| Compound | Case | Functional | Remark | Result |
|---|---|---|---|---|
| bare Cu(100) surface | reaction Ru(tmm)(CO)3 → Ru(tmm)(CO)2* + CO* (Ru(tmm)(CO)3 = tricarbonyl(trimethylenemethane)ruthenium) at a full inhibitor layer of (dimethylamino)trimethylsilane (bound by SiMe3(NMe2) → SiC5H14N* + ½ H2; 2.0 per nm²), in-plane cell area 1.01 nm², pressure of the gas 10 Pa | transition-state theory on r2SCAN+rVV10 | not checked against measurements; the product can fall back, so it assumes a further step that takes 1 s; with estimated vibrations | log10 of the net rate per site in s⁻¹ at 150 °C, for this reaction in the absence of competing ones -18.4; log10 of the net rate per site in s⁻¹ at 250 °C, for this reaction in the absence of competing ones -17.3; log10 of the net rate per site in s⁻¹ at 350 °C, for this reaction in the absence of competing ones -16.6 |
| dehydrated a-SiO2 (1.4 free OH nm⁻², strained and exposed Si) | reaction O-H* + Ru(tmm)(CO)3 → O-Ru(CO)3(tmm·H)* (Ru(tmm)(CO)3 = tricarbonyl(trimethylenemethane)ruthenium) at a full inhibitor layer of (dimethylamino)trimethylsilane (bound by SiMe3(NMe2) → SiC3H9* + C2H6N*; 0.7 per nm²), in-plane cell area 1.45 nm², pressure of the gas 10 Pa | transition-state theory on HSE06-D3(BJ)//r2SCAN+rVV10 | not checked against measurements; one patch of a glass that a learned potential made; the slab has a lower form; with estimated vibrations | activation energy for reaction out of the adsorbed state from the Arrhenius equation at 250 °C 1.20 eV; log10 of the forward rate constant from the adsorbed state (s⁻¹) at 250 °C 1.1; log10 of the reverse rate constant in s⁻¹ at 250 °C 1.8; log10 of the site-normalised forward rate (s⁻¹) at 250 °C, reverse step neglected -5.9 |
| bare W(110) surface | MoCl5 adsorbed on a full inhibitor layer of (dimethylamino)dimethyl(3,3,3-trifluoropropyl)silane (bound by SiMe2(C2H4CF3)(NMe2) → SiC6H13NF3* + CH3*; 1.3 per nm²), in-plane cell area 1.48 nm², pressure of the gas 10 Pa | transition-state theory on r2SCAN+rVV10 | not checked against measurements; the inhibitors move aside, over an unknown barrier; with estimated vibrations | log10 of the equilibrium fractional coverage by the intact molecule at 400 °C, ignoring reactions 0.0 |
| bare TiN(100) versus amorphous HfO2 with 6.7 OH per nm² | initial uptake of (cyclopentadienyl)tris(dimethylamido)zirconium with no inhibitor, precursor at 10 Pa | transition-state theory on r2SCAN+rVV10 (no better than guessing on published processes) | this method missed its lab check on sticking probabilities; first steps on ideal surfaces, not a film's selectivity; one patch of a glass that a learned potential made; this approach missed its lab check on selectivity; uptake on HfO2 may be too high; uptake on TiN(100) may be too high | base-10 logarithm of the TiN(100)-to-HfO2 uptake rate ratio at 150 °C 0.0; base-10 logarithm of the TiN(100)-to-HfO2 uptake rate ratio at 250 °C 0.0; base-10 logarithm of the TiN(100)-to-HfO2 uptake rate ratio at 350 °C -0.2 |